the aqueous equilibrium [Ti(H2O)6]³⁺ + C6H4O2²⁻ ⇌ [Ti(C6H4O2)(H2O)4]⁺ + 2 H2O, ligand, in any protonation state: catecholate; PBE0-D3(BJ)/SMD//B3LYP-D4 with 12 explicit outer waters (remark: the same calculation in ωB97M-V/SMD missed its lab check; the method's mean absolute error on like measurements is 3.3 log units); log10 of the stability constant at 25 °C 21.7
reaction [Cr(H2O)6]³⁺ + I⁻ ⇌ [CrI(H2O)5]²⁺ + H2O in aqueous solution; r2SCAN-D4/SMD//B3LYP-D4 with 12 explicit outer waters (remark: the same calculation in ωB97M-V/SMD missed its lab check; the method's mean absolute error on like measurements is 2.9 log units); log10 of the stability constant at 25 °C -4.1
reaction [Ag(SO4)(H2O)3]⁻(aq) + SO4²⁻(aq) ⇌ [Ag(SO4)2]³⁻(aq) + 3 H2O, ligand, in any protonation state: sulfate; ωB97M-V/C-PCM//B3LYP-D4 with no outer waters (remark: the same calculation in ωB97M-V/SMD missed its lab check; a structure keeps a stray imaginary mode); log10 of the stability constant at 25 °C 2.0
aqueous complexation reaction [Co(H2O)6]³⁺ + C5H7O2⁻ = [Co(C5H7O2)(H2O)4]²⁺ + 2 H2O, ligand, in any protonation state: acetylacetonate; DLPNO-CCSD(T)/CBS//B3LYP-D4 plus ωB97M-V/SMD solvation with no outer waters (remark: the same calculation in ωB97M-V/SMD missed its lab check; the method's mean absolute error on like measurements is 9.5 log units); log10 of the stability constant at 25 °C 33.7
the aqueous equilibrium [Fe(C2H8N2)(H2O)4]²⁺ + C2H8N2 ⇌ [Fe(C2H8N2)2(H2O)2]²⁺ + 2 H2O, ligand, in any protonation state: ethylenediamine; ωB97M-V/C-PCM//B3LYP-D4 with no outer waters (remark: the same calculation in ωB97M-V/SMD missed its lab check); log10 of the stability constant at 25 °C 11.1
displacement of one H2O from [Fe(CN)(H2O)5]²⁺(aq) by CN⁻(aq) to form [Fe(CN)2(H2O)4]⁺(aq), ligand, in any protonation state: cyanide; LC-ωPBE-D3(BJ)/SMD//B3LYP-D4 with no outer waters (remark: the same calculation in ωB97M-V/SMD missed its lab check; the method's mean absolute error on like measurements is 10.4 log units); log10 of the stability constant at 25 °C 16.2
aqueous-phase ligand exchange [Ba(H2O)9]²⁺ + C6H5O7³⁻ → [Ba(C6H5O7)(H2O)5]⁻ + 4 H2O, ligand, in any protonation state: citrate; PBE0-D3(BJ)/SMD//B3LYP-D4 with 12 explicit outer waters (remark: the same calculation in ωB97M-V/SMD missed its lab check; the method's mean absolute error on like measurements is 3.3 log units); log10 of the stability constant at 25 °C 8.6
binding of C3H2O4²⁻ to [Pd(C3H2O4)(H2O)2] in water to give [Pd(C3H2O4)2]²⁻ and 2 H2O, ligand, in any protonation state: malonate; r2SCAN-D4/SMD//B3LYP-D4 with 12 explicit outer waters (remark: the same calculation in ωB97M-V/SMD missed its lab check; the method's mean absolute error on like measurements is 2.9 log units); log10 of the stability constant at 25 °C 5.9